crystal; symmetry; functional; density of states within about 0.4 eV of the Fermi level [states/eV per atom]; spin polarisation near the Fermi level [%]; largest spin moment on one atom [μB]
Co5Fe2Ge; Pbam, orthorhombic; HSE; 0.248; -21.98; 3.242